Q: What does r²SCAN+rVV10 give for Tl4InBrCl4 (space group R-3m)?
A: The density is 6.86 g/cm³, the energy above competing phases is 23 meV/atom and the cohesive energy is 2.98 eV/atom.

Task: estimate the r2SCAN result for Ba2Ni9B6 (space group R-3c).
Answer: density 6.98 g/cm³, energy above competing phases -5 meV/atom, cohesive energy 5.21 eV/atom and states at Fermi level 0.37 per eV per atom

Q: What does r2SCAN give for Tl2ZrTeO6 (space group Fm-3m)?
A: The density is 8.84 g/cm³ and the cohesive energy is 4.65 eV/atom.

Task: estimate the r2SCAN result for CaPd2In (space group Fm-3m).
Answer: density 8.03 g/cm³, cohesive energy 3.86 eV/atom and states at Fermi level 0.459 per eV per atom

Task: estimate the r2SCAN result for Pb2DyTaO6 (space group Pnma, no. 62).
Answer: density 9.45 g/cm³ and energy above competing phases 45 meV/atom

Task: estimate the PBEsol result for LaTcSi3 (space group I4mm, no. 107).
Answer: density 5.86 g/cm³ and states at Fermi level 0.43 per eV per atom

Q: What does r2SCAN give for Al2S3 (space group R-3c)?
A: The density is 2.89 g/cm³ and the cohesive energy is 4.42 eV/atom.
In the lab, it shows a density of 2.36 g/cm³ (γ). In the lab, Al2S3 (P61) shows a cohesive energy of 4.59 eV per atom (heats of formation).

Task: estimate the r2SCAN result for CsGeAs3O6 (space group R3m, no. 160).
Answer: density 3.67 g/cm³, energy above competing phases 75 meV/atom and cohesive energy 4.15 eV/atom